Calculated properties

formula, space group, case, experimental value, theory, remark, electron effective mass m* [m₀]
rhombohedral LaTlS₂, "R3̄m, rhombohedral", -, -, r²SCAN, -, 1.05
Zn2As2O7, P-1, -, -, PBEsol, -, 0.29
monoclinic CH₃Br, "P2₁/c, monoclinic", in the CH₃Cl lattice, -, HSEsol, -, 2.35
triclinic C₁₆H₄F₆P₂Se₂, "P1̄, triclinic", -, -, r2SCAN+rVV10, doubtful: the cell isn't fully relaxed, 3.51
cubic Mg₂Ta₂O₇, "Fd3̄m, cubic", -, -, PBEsol, -, 0.46
orthorhombic Mo₂VReS₈, "Imm2, orthorhombic", "+2.4% (010) biaxial strain, out-of-plane dimension fixed", -, rev-vdW-DF2, doubtful: the gap is so narrow that the bands may be inverted, 0.80
orthorhombic KTlCdSnSe₄, "I222, orthorhombic", -, -, OFR2, doubtful, 0.48
tetragonal NaAlSiS₄, "I4̄, tetragonal", -, -, vdW-DF2, -, 0.39
rhombohedral CH₆F₆N₃As, "R3̄m, rhombohedral", -, -, LDA, -, 1.10
trigonal PbSbAsO₆, "P312, trigonal", -, -, LMBJ, -, 0.45
orthorhombic Al₄GaNP₄, "Imm2, orthorhombic", +1% strain applied along the [001] axis, -, TASK, doubtful: the differences between the cells may be largely numerical noise or rounding, 0.30
CdPbCl6, R-3, -, -, PBEsol, -, 0.45
tetragonal ZrSnSe₂S₂, "P4̄, tetragonal", under biaxial strain of +2.4% in the (110) plane, -, PBEsol, -, 0.64
SnGe2Br6, C2/m, -, -, rSCAN, -, 0.41
CsCl-type BaO, Pm-3m, -, "BaO (phase not stated): electron mass = 0.86 m_e (500 to 700 K, polaron, Hall mobility)", HSE06, -, 0.45
triclinic Al₄Se₄BrClI₂, "P1, triclinic", in the Al₄Te₄BrClI₂ lattice, -, HSE06+D3, doubtful, 0.54